[LAK] WMoS4 (tungsten molybdenum sulfide), nanosheet, uniaxial strain of +1% parallel to the shortest primitive vector: ionization energy = 6.1 eV
[r2SCAN] WMoO6 (tungsten molybdenum oxide), nanosheet, biaxially strained in plane by +1% (remark: doubtful): ionization energy = 9.2 eV
[HSE06] Hf4Se4TeS3, sheet (remark: doubtful): ionization energy = 5.9 eV
[PBEsol+U] VS2, sheet: ionization energy = 6.3 eV
[PBE] HfPtS4 (hafnium platinum sulfide), nanosheet, biaxially strained in plane by +1%: ionization energy = 6.1 eV
[TPSS] NiF2, sheet: ionization energy = 7.4 eV
[HSE06] MnBi2Se2Te2, nanosheet: ionization energy = 5.8 eV
[SCAN] SnGeSb4Te8, nanosheet, biaxially strained in plane by +4%: ionization energy = 5.0 eV
[PBEsol] CdGeI6, nanosheet: ionization energy = 6.1 eV
[r2SCAN] GeSb2Se4, sheet (remark: doubtful): ionization energy = 5.9 eV
[r2SCAN] ZrPtSe4, sheet: ionization energy = 5.5 eV
[PBEsol] CrPSe4, nanosheet, biaxially strained in plane by +3%: ionization energy = 5.4 eV